compound; space group; theory; remark; magnetic moment per atom [Bohr magnetons per atom]
Sr3H2(BH4)2F2; C2/m; r2SCAN; -; 0.00
tetragonal γ-lithium metaaluminate; -; r2SCAN; -; 0.00
BaUSi2O8; Cmcm; r2SCAN; -; 0.00
orthorhombic aluminum oxide chloride; Pmmn; r2SCAN+D4; -; 0.00
calcium-intercalated graphite (CaC6); -; r2SCAN+rVV10; -; 0.00
hexagonal BaThAu4; P6/mmm; r2SCAN+rVV10; -; 0.00
YNiSn; Pnma; r2SCAN; -; 0.00
rock-salt NbC; Fm-3m; r2SCAN+rVV10; -; 0.00
tetragonal Ba2Pd2BBr2; I4/mmm; r2SCAN+rVV10; -; 0.00
tetragonal SrAuSi; I-4m2; r2SCAN; -; 0.00
orthorhombic lead uranate; Pbcm; r2SCAN; -; 0.00
trigonal PbCdI3; P-31m; r2SCAN+rVV10; -; 0.00
orthorhombic CsLaTiO4; Pnma; r2SCAN; -; 0.00
monoclinic ZrTa3C4; C2/m; r2SCAN; -; 0.00
Pr2ZnGeO6; R-3; r2SCAN; 4f moments left out; 0.00
monoclinic Na2CdSiO4; Pc; r2SCAN; -; 0.00
ruthenium metal; -; PBE; -; 0.00
trigonal bismuth telluride iodide; P3m1; r2SCAN+rVV10; -; 0.00
orthorhombic Zr3Cu4Si4; Immm; r2SCAN; -; 0.00
cubic LuHfCo2; Fm-3m; r2SCAN; -; 0.32
LiMgF3; R-3; r2SCAN; -; 0.00
Na16W5Mo3O32; Cmm2; r2SCAN; -; 0.00
1T-germanium(IV) sulfide; -; r2SCAN+rVV10; -; 0.00
tetragonal Sc2Hf4Si3; I4/mcm; r2SCAN; -; 0.07
trigonal GaAlSeS2; P-3m1; optB86b-vdW; -; 0.00
orthorhombic LaNiSn; Pnma; r2SCAN; -; 0.00
cubic zirconium monocarbide; -; PBE; -; 0.00
cubic BiRhTe; P213; r2SCAN; -; 0.00
orthorhombic RhZnSb; Pnma; r2SCAN; -; 0.00
rhombohedral AuThN; R-3m; r2SCAN+rVV10; -; 0.00
cubic Li2PtSn; F-43m; PBE; -; 0.00
triclinic CsInZr2O6; P-1; r2SCAN+rVV10; -; 0.00